First-principles data

HSE06+D3(BJ) run on Hf6TeSe3 (space group Amm2) finished: density of electronic states g(E) within roughly 0.4 eV on either side of the Fermi level = 0.284 states/eV per atom, energy relative to the composition-weighted average of Hf₃Te₂ and Hf₃Se₂ in their I4/mmm forms = 11.67 meV atom⁻¹
DFT (PBEsol) run on In₂Ge₂Ga₂Te₅Se (space group Amm2) finished: density of electronic states g(E) within roughly 0.4 eV on either side of the Fermi level = 0.375 states/eV per atom, highest Γ-point phonon frequency of the simulation cell = 149.4 cm-1
AM05 run on YSc3Ag6 (space group Amm2) finished: density of electronic states g(E) within roughly 0.4 eV on either side of the Fermi level = 0.735 states/eV per atom
WC run on Zr6Ti4AgAu (space group I4/mmm) finished: density of electronic states g(E) within roughly 0.4 eV on either side of the Fermi level = 1.183 states/eV per atom